First-principles data

| crystal | space group | case | method | result |
|---|---|---|---|---|
| Cr2SbTe | #187 | (11-20) facet, 6.0 Å thin film | r²SCAN | average DOS within approximately ±0.2 eV of the Fermi level 0.399 states/eV per atom; spin polarisation of the electronic states near the Fermi level 91.05 %; maximum spin magnetic moment on a single atom 3.762 μB |
| K5Ba2Sb3 | #139 | (100) facet, 11.6 Å thin film | HSEsol | calculated bandgap 0.65 eV |